Simulation summary

Formula  Case  Method  Remark  Quadrupole coupling C_Q of ¹⁷O [MHz]
low-density amorphous InGaZnO4 (5.53 g/cm³)  O atom (bonded to 3 In and 1 Zn; 3.69 Å from the defect) at interstitial H (charge -1; as H on metal; nearest metals Zn at 1.6 Å, In at 2.0 Å, Zn at 3.2 Å, Zn at 3.3 Å and In at 3.7 Å)  LAK on r²SCAN geometries  such values missed their lab check; a learned potential made the glass; usually not the lowest form at this charge  -3.02